{"formula": "Li2BeSiSe4", "sg": "I-4", "xc": "DFT (PBEsol)", "bulk modulus [GPa]": 43}